compound; symmetry; method; result
K2MgZn2Se4; C2/m; r2SCAN+rVV10; "electrons per atom (filled shells, K 3p) 6.0; band centre from the valence band top (filled shells, K 3p) -13.61 eV; electrons per atom (filled shells, Zn 3d) 10; band centre from the valence band top (filled shells, Zn 3d) -6.52 eV; electrons per atom (filled shells, Se 4p) 5.3; band centre from the valence band top (filled shells, Se 4p) -1.97 eV"
InPt4Ti; Cmcm, no. 63; r2SCAN meta-GGA; "electrons per atom (filled shells, In 5p) 2.0; band centre from the Fermi level (filled shells, In 5p) -3.58 eV"
Mo2RhB2; Immm; r2SCAN meta-GGA; "electrons per atom (filled shells, Mo 4d) 5.1; band centre from the Fermi level (filled shells, Mo 4d) -3.28 eV; electrons per atom (filled shells, Rh 4d) 8.1; band centre from the Fermi level (filled shells, Rh 4d) -3.87 eV; electrons per atom (filled shells, B 2p) 2.5; band centre from the Fermi level (filled shells, B 2p) -4.83 eV"
CrRa2N3; P-1, no. 2; r2SCAN meta-GGA; "electrons per atom (filled shells, Cr 3d) 4.4; band centre from the valence band top (filled shells, Cr 3d) -3.52 eV; electrons per atom (filled shells, N 2p) 4.3; band centre from the valence band top (filled shells, N 2p) -3.04 eV"
C12H6F6N2O; C2/c, no. 15; r2SCAN+rVV10; "electrons per atom (filled shells, C 2p) 2.4; band centre from the valence band top (filled shells, C 2p) -5.17 eV; electrons per atom (filled shells, H 1s) 0.7; band centre from the valence band top (filled shells, H 1s) -5.67 eV; electrons per atom (filled shells, O 2p) 4.3; band centre from the valence band top (filled shells, O 2p) -4.69 eV"
AsOF; Pna21, no. 33; r2SCAN+rVV10; "electrons per atom (filled shells, F 2p) 5.5; band centre from the valence band top (filled shells, F 2p) -4.09 eV"
Cd2MgBr6; C2/m, no. 12; r2SCAN+rVV10; "electrons per atom (filled shells, Cd 4d) 10; band centre from the valence band top (filled shells, Cd 4d) -7.04 eV; electrons per atom (filled shells, Br 4p) 5.6; band centre from the valence band top (filled shells, Br 4p) -1.51 eV"
Mg8LaSr3; R3m, no. 160; r2SCAN meta-GGA; "electrons per atom (filled shells, La 5d) 3.0; band centre from the Fermi level (filled shells, La 5d) -1.00 eV; electrons per atom (filled shells, La 4f) 0.1; band centre from the Fermi level (filled shells, La 4f) -0.53 eV"
ThPtIn; P-62m; r2SCAN meta-GGA; "electrons per atom (filled shells, In 5s) 1.1; band centre from the Fermi level (filled shells, In 5s) -6.00 eV; electrons per atom (filled shells, In 5p) 2.1; band centre from the Fermi level (filled shells, In 5p) -2.73 eV"
Al6GaAg12; R-3, no. 148; r2SCAN meta-GGA; "electrons per atom (filled shells, Al 3p) 2.6; band centre from the Fermi level (filled shells, Al 3p) -3.93 eV"
Mo8W3Ta; Immm, no. 71; r2SCAN meta-GGA; "electrons per atom (filled shells, Ta 5d) 3.9; band centre from the Fermi level (filled shells, Ta 5d) -2.73 eV; electrons per atom (filled shells, W 5d) 4.8; band centre from the Fermi level (filled shells, W 5d) -3.02 eV; electrons per atom (filled shells, Mo 4d) 5.2; band centre from the Fermi level (filled shells, Mo 4d) -2.91 eV"
AlNiBi2O6; R3, no. 146; r2SCAN+U; "electrons per atom (filled shells, Ni 3d) 8.2; band centre from the valence band top (filled shells, Ni 3d) -2.97 eV; electrons per atom (filled shells, O 2p) 5.1; band centre from the valence band top (filled shells, O 2p) -3.01 eV"